DFT results

Q: What does HSE06 + spin-orbit coupling give for conduction electrons in Cd<sub>2</sub>RuC<sub>6</sub>N<sub>6</sub> (space group P-31m)?
A: The peak τ-scaled power factor σS²/τ at 300 K under the constraint abs(S) ≥ 100 μV K⁻¹ is 3.6 ×10¹⁰ W/(m K² s).

Q: What does HSE06 + spin-orbit coupling give for hole-type charge carriers in 6H-perovskite ZnBa<sub>3</sub>Sb<sub>2</sub>O<sub>9</sub>?
A: The highest power factor normalised by the relaxation time at 300 K is 25 ×10¹⁰ W/(m K² s), the highest power factor normalised by the relaxation time at 600 K is 34 ×10¹⁰ W/(m K² s) and the highest power factor normalised by the relaxation time at 900 K is 37 ×10¹⁰ W/(m K² s).

Task: estimate the HSE06 + spin-orbit coupling result for electrons in chalcopyrite AgAlSe2 (space group I-42d).
Answer: highest power factor normalised by the relaxation time at 300 K 1.7 ×10¹⁰ W/(m K² s), highest power factor normalised by the relaxation time at 600 K 4.5 ×10¹⁰ W/(m K² s) and highest power factor normalised by the relaxation time at 900 K 8.1 ×10¹⁰ W/(m K² s)

Q: What does HSE06 + spin-orbit coupling give for conduction electrons in cesium platinum iodide (Cs<sub>2</sub>PtI<sub>6</sub>) (space group Fm-3m)?
A: The highest power factor normalised by the relaxation time at 300 K is 7.3 ×10¹⁰ W/(m K² s), the highest power factor normalised by the relaxation time at 600 K is 19 ×10¹⁰ W/(m K² s) and the highest power factor normalised by the relaxation time at 900 K is 30 ×10¹⁰ W/(m K² s).